Simulation summary

| compound | symmetry | system | method | remark | result |
|---|---|---|---|---|---|
| RuSi2 | Cmce | interstitial H | r²SCAN | may include the filling of a band | H binding energy (one added atom) -1.24 eV |
| ReOs₃ | P6₃/mmc, #194 | (20-21) surface plane | r²SCAN | - | E_surf 3.8 J/m^2 |
| Zr2TaC3 | I4/mmm | dilute As solute | r²SCAN | - | C-site substitutional solution enthalpy of As 0.90 eV; enthalpy of solution of As substituting for C at the solubility limit 2.52 eV; misfit volume of substitutional arsenic on the carbon sublattice 13.5 Å³ |
| ZrFe3Ge2 | P63/mmc | (10-14) surface | r²SCAN | - | electron work function 4.3 eV |
| V₁₂Al₃C₈ | P6₃/mcm, #193 | dilute B impurity | r²SCAN | - | C-site substitutional solution enthalpy of B -0.69 eV; enthalpy of solution of B substituting for C at the solubility limit 0.93 eV; misfit volume of substitutional boron on the carbon sublattice 1.4 Å³ |
| Ba₃SnP₃ | P2₁/c, #14 | - | the study of doping limits (r2SCAN+rVV10, against HSE06's band edges) | - | p-type doping limit relative to the valence band maximum -0.28 eV |
| LuAlO3 | P63cm | - | r2SCAN+U, at the ground state's structure | - | estimated energy separation from the Ce³⁺ 5d state to the conduction band minimum -0.04 eV |
| Zn₁₅Ti₁₆SnO₄₈ | R3, #146 | - | r2SCANh | - | volume per atom 10 Å³ per atom |
| KMo₃Te₃ | P6₃/m, #176 | (31-40) surface plane | r2SCAN+rVV10 | - | electron work function 3.5 eV |
| Ba₂ZnV₂O₈ | P2₁/c, #14 | - | r²SCAN | - | magnetic moment per atom 0.0 Bohr magnetons per atom |
| Sc5ZrCu4 | P4/mmm | - | r²SCAN | the magnetic order is undecided | largest site-resolved magnetic moment 0.25 μB; spontaneous magnetization 0.00 T; absolute spin polarisation at the Fermi level 0.00 %; E(lowest non-FM order) − E(FM) -2 meV per magnetic atom |
| Pt₁₁ZnGe₂₄ | P2/m, #10 | - | r²SCAN | - | formation energy per atom -0.3 eV per atom |